First-principles data

The Ru_C defect in 4H-SiC (4H, C k site, neutral defect, directionally averaged) was studied in r²SCAN + T-matrix and Boltzmann transport (remark: this method missed its lab check), where its lattice thermal conductivity at 300 K (1e17 defects/cm³) equals 424 W/(m K), its lattice thermal conductivity at 300 K (1e18 defects/cm³) equals 405 W/(m K), its lattice thermal conductivity at 300 K (1e19 defects/cm³) equals 326 W/(m K) and its lattice thermal conductivity at 300 K (1e20 defects/cm³) equals 157 W/(m K).